Calculated properties

1. Ga4TeSe3 (P63mc): hybrid DFT (HSE06) theoretical bandgap 1.49 eV
2. Na₂Ni(C₃H₂O₃N₃)₄·6H₂O (P-1): hybrid DFT (HSE06) theoretical bandgap 4.80 eV
3. YIn₃S₆ (P2₁/m): DD-RSH-CAM with spin-orbit coupling theoretical bandgap 2.24 eV
4. Ag₂ZrTe₃ (C2/m), start: r²SCAN: GW (G0W0 from r2SCAN) theoretical bandgap 0.92 eV